Calculated properties

According to r2SCAN, a neutral B-on-P antisite (site 3 of 4) in AlB3P4 in R3m (32-atom cell) has an avg. 1NN radial relaxation around the defect (+ outward, − inward) of -0.125 Å and a largest displacement of a host atom of 0.201 Å.